Simulation summary

aqueous cleavage of the Si-O bond of Si(OSiH3)2(CH3)-OSiH3 (a cluster model of a low-k organosilicate) by water (helped by F⁻), 1 M etchant, 3 more waters treated explicitly, associative channel by ωB97M-V/SMD//B3LYP-D4 (remark: this method missed its lab check) => relative electronic energy of the pre-reactive complex (separated reactants set to zero) -32.7 kJ/mol, electronic energy of the first saddle point (Si–O bond formation) measured from the separated reactants -6.6 kJ/mol, E_elec rel. to isolated reactants (INT, adduct) -8.6 kJ/mol, electronic energy of TS2 (Si-O bond cleavage and H transfer) relative to the separated reactants 34.4 kJ/mol, electronic energy of the product complex relative to the isolated reactants -42.5 kJ/mol
TiAlN2 (titanium aluminum nitride) in I4_1/amd, interstitial O (O_i), most stable site, O takes a site of N and pushes that atom out, O next to 2 Al and 3 Ti and 1 N, host N displaced off the lattice sites, O taken from O2 gas by RPBE on rescaled r²SCAN geometries (remark: not checked against measurements) => energy of solution ΔE_sol (ZPE not included) 0.79 eV, solution energy including r2SCAN zero-point energy 0.83 eV
iridium in Fm-3m, suspended (111)-oriented film, 0.67 nm in thickness,, thickness: 3 atomic layers, top-side adsorbate: ordered O at 7.8 atoms/nm², temperature: 300 K, transport direction: [1-21] by DFT (r2SCAN) (remark: not checked against measurements; magnetic here, unlike the bulk, perhaps spuriously; functionals differ widely on its moments) => G_ball/W (ΔE_F = -0.2 eV) 13.0 G₀/nm, G_ball/W (ΔE_F = -0.1 eV) 13.5 G₀/nm, G_ball/W (ΔE_F = +0.1 eV) 12.5 G₀/nm, G_ball/W (ΔE_F = +0.2 eV) 12.5 G₀/nm
CH3CH(CH3)NCCH2 on Al/Ni-terminated NiAl(110) by optB88-vdW//rev-vdW-DF2 (remark: the same calculation in rev-vdW-DF2 missed its lab check on binding energies) => ΔG of adsorption at 200 °C and a pressure of 10 Pa, harmonic adsorbate model -0.37 eV, ΔG of adsorption at 300 °C and a pressure of 10 Pa, harmonic adsorbate model -0.07 eV, ΔG of adsorption at 400 °C and a pressure of 10 Pa, harmonic adsorbate model 0.23 eV
AlN (wurtzite), In content 25% of all cation sites, In in alternate (0001) layers only, variable-cell relaxation to zero stress, Al36In12N48 supercell by r²SCAN+rVV10 (remark: this method missed its lab check) => ε_∞,⊥ 4.79, high-frequency relative permittivity ε_∞ along c 5.03
e + NbBr4 → Br + NbBr3+ + 2e (dissociative ionization, gas phase) by ωB97M-V//ωB97X-D3(BJ) (remark: not checked against measurements) => thermochemical onset at 0 K 11.23 eV
Pca2₁ HfO2 with 6.25% Al on cation sites, compensated by vacancies on 1.56% of O sites, polar-phase (001) in-plane lattice, ε_∥ = -2%, this phase in its lowest-energy epitaxial orientation, single quasirandom Hf30Al2O63 supercell by HSE06 on r²SCAN+rVV10 geometries (remark: not checked against measurements) => calculated band-gap energy (counting any defect levels) 5.37 eV
otherwise H-terminated Si(001)-(2×1) with nonrebonded SB steps, reaction BCl3(g) → BCl2* + Cl* (dissociative adsorption) at two neighbouring atoms of a step's edge (bare Si and bare Si), lateral cell area of 4.73 nm² by r²SCAN+rVV10 => bond distance of the new B-Si bond in the product state 2.01 angstrom, bond distance of the new Cl-Si bond in the product state 2.09 angstrom
Ce-doped antipolar orthorhombic Pbca Hf0.5Zr0.5O2 with 6.25% of the cation sites occupied by Ce, polar-phase (001) in-plane lattice, ε_∥ = -2%, this phase in its lowest-energy epitaxial orientation, single quasirandom Hf15Zr15Ce2O64 supercell by HSE06 on r²SCAN+rVV10 geometries (remark: not checked against measurements) => relative energy with respect to the ferroelectric Pca2_1 film -38.6 meV per formula unit
a free-standing (110) film of 6 cation layers cut from tetragonal (P42/nmc) ZrO2, indexed on a 3.6 × 3.6 × 5.2 Å cell, with 2 × (O added as a peroxide) on each face per 26 Å² cell by r²SCAN+rVV10 (remark: not checked against measurements) => cation Bader charge averaged over cation layer 1 on both sides (layer 1 = outermost) 2.66 e, cation Bader charge averaged over cation layer 2 on both sides (layer 1 = outermost) 2.68 e, cation Bader charge averaged over cation layer 3 on both sides (layer 1 = outermost) 2.69 e
sinoite (disilicon dinitride oxide), Si-site P (P_Si) by DFT (r2SCAN) => nearest-neighbor P-O distance (charge state -1) 1.60 angstrom, off-center distance of the P dopant, charge state -1 1.18 angstrom
clean Ru(0001) compared with amorphous Ta2O5 with an OH density of 4.7 nm⁻², initial uptake of bis(ethylcyclopentadienyl)ruthenium after the inhibitor 3-hexyne (100 Pa; a layer with a one-molecule gap in each cell wherever it stays), at 10 Pa precursor by transition-state theory on optB88-vdW//r²SCAN+rVV10 (no better than guessing on published processes) (remark: r2SCAN+rVV10 missed its lab check on sticking probabilities; first steps on ideal surfaces, not a film's selectivity; one patch of a glass that a learned potential made; the limits are for a further step that takes 1 s or no time; the slab has a lower form; this approach missed its lab check on selectivity; uptake on Ru(0001) is rough) => lower bound on the base-10 logarithm of the uptake rate on Ru(0001) relative to Ta2O5 at 150 °C -5.5, lower bound on the base-10 logarithm of the uptake rate on Ru(0001) relative to Ta2O5 at 250 °C -5.5, upper end of the range of log10(rate on Ru(0001) / rate on Ta2O5) for uptake at 150 °C 1.4, upper end of the range of log10(rate on Ru(0001) / rate on Ta2O5) for uptake at 250 °C 0.3
α-quartz silica, pair made of interstitial H and Si-site C (H_i–C_Si), lowest-energy configuration for each charge state by DFT (r2SCAN) (remark: not checked against measurements) => Ω_rel for q = -1 with E_F at the valence-band maximum -1.1 Å³, relaxation volume at charge -1, Fermi level at the bottom of the conduction band -16.0 Å³, sensitivity of the defect formation energy to biaxial tensile strain in the (001) plane, charge state -1, electron chemical potential at the VBM 19 meV/%, strain derivative of the defect formation energy for uniaxial stress along [100] (tensile strain positive), charge state -1, E_F at the VBM, minimum over defect orientations -16 meV/%, maximum strain derivative of the defect formation energy over orientations, uniaxial tension along [100], charge state -1, Fermi level at the VBM 34 meV/%
gas-phase dissociative electron attachment e⁻ + PhNHMe → C7H8N (SMILES C[N]c1ccccc1) + H⁻, parent molecule: N-methylaniline by ωB97M-V//ωB97X-D3(BJ) (remark: not checked against measurements) => thermochemical onset at 0 K 3.01 eV
cyclo[CH(CH2CH3)CH2CH2CH2CH2]* → cyclo[C(CH2CH3)CH2CH2CH2CH2]* + H* on Mo(110) by rev-vdW-DF2 (remark: this method missed its lab check) => forward barrier E_a,fwd, referenced to the adsorbed reactant 0.80 eV, TS energy vs. gas-phase reactant 0.03 eV
gaseous HfCl2(OiPr), name: dichloro(isopropoxo)hafnium by ωB97M-V//ωB97X-D3(BJ) (remark: not checked against measurements) => IE_v 7.26 eV, adiabatic ionization potential 6.96 eV, EA (vertical) 0.88 eV, electron affinity (adiabatic) 0.94 eV, vertical detachment energy of the anion 1.04 eV
a-Si3N4 slab terminated by NH2 (4.3 nm⁻²) and NH (4.3 nm⁻²), bis(ethylbenzene)molybdenum adsorbed, slab cell with a surface area of 1.16 nm² by rev-vdW-DF2//r²SCAN+rVV10 (remark: not checked against measurements; a structure isn't fully relaxed; crowded by its periodic images; one patch of a glass that a learned potential made; the slab has a lower form) => non-dissociative adsorption energy (negative if bound) -0.89 eV
hydroxyl-covered (0001) face of alpha-Al2O3 bearing 15.3 bridged OH groups per square nanometre, C atom (in C2H5Zn; bonded to 3 H and C) of the adsorbed product of the step O-H* + ZnEt2 → O-ZnEt* + C2H6, adsorption density 0.73 nm⁻² by HSE06 ΔSCF on r²SCAN+rVV10 geometries (remark: not checked against measurements; the product may have lower forms) => core-level C 1s binding-energy shift (relative to C bonded to 3 H and C in gaseous ZnEt2) -1.38 eV
amorphous InGaZnO4 of low density (4.75 g/cm³), H atom (neighbours Ga at 1.66 Å (which has 4 O), Zn at 1.84 Å (4 O); nearest O at 2.49 and 2.62 Å) at an O vacancy holding one H (charge -1; as H on metal; the missing O was bonded to 1 In, 1 Ga and 2 Zn; nearest metals Zn at 1.7 Å, Ga at 2.0 Å, Zn at 2.3 Å, In at 2.5 Å and Zn at 3.2 Å) by LAK on r²SCAN geometries (remark: such values missed their lab check, which had only other elements; a learned potential made the glass; it may ionize in a larger cell; metals trap two of the electrons, and in HSE06 such forms are almost never as stable as charge +1) => ²H quadrupole coupling constant C_Q 0.070 MHz, asymmetry η_Q of the quadrupole coupling tensor 0.07
the aqueous cleavage of the Si-O bond of Si(OH)2-O in the ring Si(OH)2O(SiH2O)3 (a cluster model of SiO2) by F⁻, 3 further explicit waters, etchant at 1 mol/L, associative path by ωB97M-V/C-PCM//B3LYP-D4 (remark: this method missed its lab check) => ΔG‡ at 25 °C (maximum rise in G from the reactants or any prior minimum) 52.7 kJ/mol, log10 of the reaction rate per bond in 1/s from the Eyring equation at 25 °C with 1 M etchant 3.6
the reaction Rh(CH2CHCH2)* → Rh* + CH2CHCH2* on Rh(211) by optB88-vdW//rev-vdW-DF2 (remark: this method puts whole depositions too far uphill) => reaction energy E_rxn, non-interacting separate adsorbates -0.18 eV
zinc blende gallium arsenide, interstitial Ir (Ir_i), total magnetic moment 1 μB for q = 0 and 0 μB for q = -1 by DFT (r2SCAN) (remark: such values missed their lab check) => reorganization energy in charge state 0, from the optimized geometry of charge state -1 0.17 eV, Huang–Rhys factor for lattice relaxation after the charge-state change -1 → 0, evaluated in charge state 0 17, effective phonon frequency ħΩ for charge state 0 in the 0/-1 configuration coordinate diagram 9 meV, reorganization energy in charge state -1, from the optimized geometry of charge state 0 0.27 eV, Huang–Rhys factor for lattice relaxation after the charge-state change 0 → -1, evaluated in charge state -1 25, effective phonon frequency ħΩ for charge state -1 in the 0/-1 configuration coordinate diagram 11 meV
niobium arsenide in I4_1md, suspended (001)-oriented film, 1.18 nm in thickness,, asymmetric slab of 8 atomic layers, ordered N adlayer (8.3 atoms/nm²) on the Nb-terminated top surface, 300 K, transport along the lower-conductivity in-plane <100> direction by PBEsol + non-self-consistent spin-orbit coupling on rescaled r²SCAN geometries (remark: not checked against measurements) => G_ball/W (ΔE_F = -0.2 eV) 7.14 G₀/nm, G_ball/W (ΔE_F = -0.1 eV) 6.66 G₀/nm, G_ball/W (ΔE_F = +0.1 eV) 4.05 G₀/nm, G_ball/W (ΔE_F = +0.2 eV) 3.33 G₀/nm
OSG network (SiCOH) of composition Si32C16O48H32 whose bridging units are 25% CH2, one CO molecule by transition-state theory on r²SCAN on r²SCAN+rVV10 geometries (remark: not checked against measurements; the glass is a bond-switching model; uncertain by an order of magnitude or more; a real film may be far more permeable; in some cells the top is approximate, as no saddle converged) => log₁₀[P/(mol m⁻¹ s⁻¹ Pa⁻¹)] for the dilute gas at 25 °C, 5-cell median -28.2, log₁₀[P/(mol m⁻¹ s⁻¹ Pa⁻¹)] for the dilute gas at 200 °C, 5-cell median -23.3, log₁₀[P/(mol m⁻¹ s⁻¹ Pa⁻¹)] for the dilute gas at 400 °C, 5-cell median -20.7